DFT results

- tetragonal RhAg3Zn4 (space group P4/mmm): SevenNet-l3i5 (machine-learned potential) elastic constant C11 106.3 GPa, elastic constant C12 108.4 GPa, elastic constant C13 104.3 GPa, elastic constant C33 106.7 GPa, elastic constant C44 26.30 GPa
- tetragonal SrMgF4 (space group I41/a): PET-MAD-S 1.6+D3(BJ) (machine-learned potential) (remark: doubtful: the cell is unstable against strain in DFT) elastic constant C11 98.75 GPa, elastic constant C12 64.09 GPa, elastic constant C13 38.72 GPa, elastic constant C33 89.87 GPa, elastic constant C44 18.60 GPa
- rhombohedral PRhF6 (space group R-3): SevenNet-0 (machine-learned potential) elastic constant C11 20.23 GPa, elastic constant C12 50.54 GPa, elastic constant C13 34.18 GPa, elastic constant C33 66.06 GPa, elastic constant C44 -28.70 GPa
- cubic Ra2HgSeO6 (space group Fm-3m): HSE06 elastic constant C11 84.01 GPa, elastic constant C12 132.8 GPa, elastic constant C44 57.37 GPa
- hexagonal LiCuSe (space group P-6m2): vdW-DF elastic constant C11 97.06 GPa, elastic constant C12 76.85 GPa, elastic constant C13 4.15 GPa, elastic constant C33 56.59 GPa, elastic constant C44 -2.96 GPa
- rhombohedral Ba2CaB2O6 (space group R-3m): PET-OMAD-S (machine-learned potential) elastic constant C11 161.0 GPa, elastic constant C12 116.3 GPa, elastic constant C13 51.46 GPa, elastic constant C33 75.56 GPa, elastic constant C44 13.46 GPa
- tetragonal ScNbGe (space group P4/nmm): PBEsol (remark: doubtful: the cell is unstable against strain in DFT) elastic constant C11 109.2 GPa, elastic constant C12 171.6 GPa, elastic constant C13 74.19 GPa, elastic constant C33 244.8 GPa, elastic constant C44 65.39 GPa
- BaSr2Sb2 (space group P-3m1): PBEsol elastic constant C11 53.84 GPa, elastic constant C12 24.04 GPa, elastic constant C13 24.73 GPa, elastic constant C44 22.62 GPa
- tetragonal Ag2Si (space group P4/nmm): PET-OMAD-S (machine-learned potential) (remark: doubtful: the cell is unstable against strain in DFT) elastic constant C11 123.2 GPa, elastic constant C12 92.27 GPa, elastic constant C13 79.22 GPa, elastic constant C33 195.8 GPa, elastic constant C44 -24.80 GPa
- Ca2MgF6 (space group I4/mmm): PET-MAD-S 1.6 (machine-learned potential) elastic constant C11 187.8 GPa, elastic constant C12 17.27 GPa, elastic constant C13 51.04 GPa, elastic constant C33 92.98 GPa, elastic constant C44 -99.46 GPa
- tetragonal Ag4SnSb (space group P4/mmm): PET-MAD-S 1.6 (machine-learned potential) elastic constant C11 62.22 GPa, elastic constant C12 74.72 GPa, elastic constant C13 68.57 GPa, elastic constant C33 137.4 GPa, elastic constant C44 20.42 GPa
- cubic ZrNiCuAl (space group F-43m): EAM (force field) elastic constant C11 101.0 GPa, elastic constant C12 105.2 GPa, elastic constant C44 50.25 GPa